Calculated properties

ZrTeS4, neutral Zr-on-Te antisite in a sheet, 36-atom cell by PBEsol => E_vac − E_VBM 6.22 eV
BCsH₄, (001)-cut slab, ~14 Å thick, indexed on the ordered crystal's axes, outermost H replaced by F by BLYP => E_vac − E_VBM 5.99 eV
AgGaP₂S₆ (space group C2, #5), 2D sheet, 2-layer-thick film by rVV10 => E_vac − E_VBM 5.93 eV
ZrSe2I2, Hf substituting for Zr in a sheet, 16.7% Hf by PBEsol => E_vac − E_VBM 5.76 eV
AsLa₂Sb(110) surface (space group P4/mmm, #123), film thickness 9.4 Å by r²SCAN => E_vac − E_VBM 3.87 eV
InSSb (space group Cm, #8), 2D sheet, layer number N = 1 by LDA (remark: doubtful) => E_vac − E_VBM 6.64 eV
CdO(0001) surface (space group P6₃/m, #176), film thickness 5.6 Å by PBEsol => E_vac − E_VBM 5.72 eV
As₂BaO₈V(100) surface (space group C2/m, #12), film thickness 8.2 Å by PBEsol => E_vac − E_VBM 6.59 eV
HfZrS2Se2 (space group P21/m), sheet, 4 layers by MS1 => E_vac − E_VBM 6.09 eV
Ga₂O₆Sr₃(101) surface (space group I4/mmm, #139), film thickness 3.8 Å by r²SCAN => E_vac − E_VBM 5.38 eV
RhTeCl, neutral Cl-on-Te antisite in a sheet, 36-atom cell by HISS (remark: doubtful) => E_vac − E_VBM 5.56 eV
S₃Se₇Sn₃Zr₂ (space group Cm, #8), 2D sheet, 2-layer-thick film by r²SCAN (remark: doubtful) => E_vac − E_VBM 6.24 eV
CaO₂Sr(110) surface (space group P4/mmm, #123), film thickness 17.4 Å by HSE06 => E_vac − E_VBM 4.47 eV
Al₄As₃InP₂(010) surface (space group Cm, #8), film thickness 6.0 Å by r²SCAN+D3(BJ) => E_vac − E_VBM 5.65 eV
β-H₃RbSi(010) surface, film thickness 13.4 Å by TASK => E_vac − E_VBM 3.94 eV
BaO₃Pd(100) surface (space group C2/m, #12), film thickness 9.7 Å by r²SCAN+rVV10 => E_vac − E_VBM 3.99 eV
BiLaO₄(001) surface (space group C2/c, #15), film thickness 8.3 Å by PBEsol => E_vac − E_VBM 5.80 eV
HgTe₄Zn₃(010) surface (space group Cm, #8), film thickness 6.5 Å by PBEsol+D3(BJ) => E_vac − E_VBM 5.22 eV
Ca₃CrN₃(001) surface (space group Cmcm, #63), film thickness 5.0 Å by PBEsol => E_vac − E_VBM 2.96 eV
Cs2SeF4Cl2 (space group I4/m), (101) surface, 11.6 Å film by HSE06 => E_vac − E_VBM 6.73 eV
As₅Ga₆Sb(10-10) surface (space group P31m, #157), film thickness 18.2 Å by LDA => E_vac − E_VBM 4.94 eV
GaO₄Ta(100) surface (space group Pna2₁, #33), film thickness 8.4 Å by r²SCAN => E_vac − E_VBM 7.40 eV
InN₄ScY₂(110) surface (space group Pmm2, #25), film thickness 8.4 Å by HSE06 => E_vac − E_VBM 3.68 eV
AcNaTe₂(11-20) surface (space group R-3m, #166), film thickness 4.7 Å by r²SCAN => E_vac − E_VBM 5.12 eV
Ag₂S₂Sr(0001) surface (space group P-3m1, #164), film thickness 6.9 Å by HISS+SOC => E_vac − E_VBM 5.20 eV
AsAu₂RbS₄(010) surface (space group I222, #23), film thickness 11.8 Å by HISS => E_vac − E_VBM 6.60 eV
AlP₃Si(001) surface (space group Pnma, #62), film thickness 9.1 Å by LDA => E_vac − E_VBM 5.32 eV
HfSeH2 (space group R-3m), sheet, 2 layers by PBEsol => E_vac − E_VBM 5.38 eV
AlIn₂P₃(110) surface (space group Cmc2₁, #36), film thickness 4.0 Å by r²SCAN => E_vac − E_VBM 5.87 eV
BaBi₂O₄ (space group R-3m, #166), 2D sheet, 2-layer-thick film by PBEsol+D3(BJ) => E_vac − E_VBM 4.58 eV
AcHO2 (space group P21), (100) surface, 12.7 Å film by HISS => E_vac − E_VBM 5.80 eV
CdTe₃Zn₂(100) surface (space group Cmc2₁, #36), film thickness 13.1 Å by r²SCAN+rVV10 => E_vac − E_VBM 5.61 eV